First-principles data

Ga$_4$C (R$\bar{3}$m) / SevenNet-l3i5 (machine-learned potential) / elastic constant C$_{44}$ 13.53 GPa
NiPd$_2$RuGe$_2$ (P$\bar{4}$m2) / PET-OMat-S (machine-learned potential) / elastic constant C$_{44}$ 26.65 GPa / Poisson's ratio (Hill) 0.390 / longitudinal wave velocity of the polycrystalline aggregate 4.601 km/s / transverse acoustic velocity v$_T$ in polycrystalline form 1.955 km/s / Debye temperature (elastic) 268.5 K